Compound	Space group	Case	Functional	Remark	Result
(22-41) symmetric tilt boundary about the [1-100] axis in hexagonal close-packed Os	-	-	DFT (PBEsol)	the same calculation in r2SCAN missed its lab check	grain boundary energy 2.472 J/m²
gas-phase reaction Zr(NHtBu)(NMe2)3 → Zr(NMe2)3 + NHtBu	-	-	a collision-limit estimate on ωB97M(2)//PBE0-D3(BJ)	not checked against measurements	log10 of an upper bound on the high-pressure rate constant in s⁻¹ (200 °C) -24.7; log10 of an upper bound on the high-pressure rate constant in s⁻¹ (300 °C) -16.8; log10 of an upper bound on the high-pressure rate constant in s⁻¹ (400 °C) -11.4
water attack facilitated by H<sub>3</sub>PO<sub>4</sub>(aq) on the SiN_x model cluster Si(NH<sub>2</sub>)F<sub>2</sub>-NH<sub>2</sub> with rupture of the Si–N bond	-	3 added explicit waters, c(etchant) = 1 mol/L, along the associative path	r2SCAN-D4/SMD//B3LYP-D4	this method missed its lab check; the change with temperature is unreliable; ωB97M-V's Si-N barriers are far below those from measured etch rates	log10 of the Eyring rate per bond in s⁻¹ (80 °C, 1 mol/L of etchant) 3.8; log10 of the Eyring rate per bond in s⁻¹ (160 °C, 1 mol/L of etchant) 5.8
monoclinic zirconia	No. 14	Ge on the Zr site complexed with a missing O atom (GeZr–VO), minimum-energy configuration at every charge state	hybrid DFT (HSE06)	not checked against measurements	change in formation energy at a hydrostatic volume change of -1.5% (charge 0) 50 meV; change in formation energy at a hydrostatic volume change of +1.5% (charge 0) -62 meV; change in formation energy at -2% biaxial strain in the (001) plane (charge 0) -44 meV; change in formation energy at +2% biaxial strain in the (001) plane (charge 0) -155 meV; change in formation energy at -1% strain under uniaxial stress along [100] (charge 0) -13 meV; change in formation energy at +1% strain under uniaxial stress along [100] (charge 0) 7 meV
β-silicon nitride	-	As on the N site (AsN), charge -1, spin 1/2, on the N site with 3 Si at a mean 1.74 Å, about C1 symmetry, nucleus: Si with 3 N at 1.75 to 1.77 Å, 1 As at 2.25 Å and 1 Si at 2.44 Å, with the most spin	hybrid DFT (HSE06)	this charge is never the stable one; the isotropic part lacks core polarization	isotropic ²⁹Si hyperfine coupling a -299 MHz; axial ²⁹Si hyperfine coupling b (A∥ = a + 2b) -34.7 MHz
Cu (copper)	No. 225	C_i-H_i defect pair, 108-site supercell, C–H distance 4.38 Å, no shared host neighbors, C coordinated by 6 Cu and H by 6 Cu	DFT (r2SCAN)	not checked against measurements	binding energy (positive if they attract) 0.007 eV
IrAl	Pm-3m	Al on Ir's site at the antiphase boundary on (110), with a shift of 1/2[1-11], after sliding sideways from the ideal structure	DFT (r2SCAN)	not checked against measurements	segregation energy (on the site nearest the fault plane, negative if bound) -0.971 eV
a-In–Ga–Zn–O with cation ratio In:Ga:Zn = 1:3:2	-	Zn atom (bonded to 4 O; 3.36 Å from the defect) at interstitial H (charge -1; as H on metal; nearest metals Zn at 1.7 Å, Zn at 2.1 Å, Ga at 2.5 Å, In at 3.2 Å and Zn at 3.4 Å)	LAK on r2SCAN geometries	such values missed their lab check; a learned potential made the glass; usually not the lowest form at this charge	quadrupole coupling C_Q of ⁶⁷Zn 24.9 MHz